Calculated properties

Task: estimate the r2SCAN+rVV10 result for HBO2 (P21/c).
Answer: magnetic moment 0.00 μB per atom

Task: estimate the r2SCAN result for GaAg2BO4 (I-4).
Answer: magnetic moment 0.00 μB per atom

Task: estimate the r2SCAN result for Tm2Mn12InSn11 (P-6m2) (remark: 4f moments left out; the magnetic order is undecided).
Answer: magnetic moment 1.59 μB per atom

Task: estimate the r2SCAN result for HgCu2SiTe2S2 (C2).
Answer: magnetic moment 0.00 μB per atom